* the reaction SiH3F* → SiH2F* + H* on Ni-terminated δ-Ni2Si(100) (axes b < a < c): rev-vdW-DF2 (remark: this method missed its lab check; it probably has a faster way to split) transition-state energy relative to the adsorbed reactant 0.20 eV, energy of the activated complex relative to the reactant in the gas phase -1.60 eV
* α-cristobalite SiO2(101) with 4.9 single silanols per nm², reaction O-SiMe2(NMe2)* + OH → O-SiMe(NMe2)(OH)* + Me (ligand's substitution by a radical; following O-H* + SiMe2(NMe2)2 → O-SiMe2(NMe2)* + HNMe2; the grafted Si is bonded to one O of the surface), 1.63 nm² cell: r2SCAN+rVV10 new Si-O bond length in the product 1.65 Å
* clean Si(001) 2×1, reaction SiH4(g) → SiH3* + H* (dissociative adsorption; SiH3 goes to the C atom and H to the Si atom) at the two atoms of one dimer (bare Si and bare C), 2.36 nm² cell: RPBE//r2SCAN+rVV10 (remark: r2SCAN+rVV10 missed its lab check on barriers) barrier height referenced to the adsorbed state 0.16 eV, ΔE‡ measured from the infinitely separated reactants 0.29 eV, reverse activation energy 1.81 eV, overall energy barrier (largest rise from any state to a later one) 0.29 eV
* amorphous In-Ga-Zn oxide (In:Ga:Zn = 2:1:2), O atom (bonded to 2 In and 2 Zn at 1.99 to 2.17 Å), defect-free, quenched sample 2: r2SCAN with semicore states (remark: such values missed their lab check; a learned potential made the glass) ¹⁷O C_Q -2.18 MHz